First-principles data

According to DFT (PBEsol), AuCoP (F4̄3m) has a volume of 14.4 Å³/atom.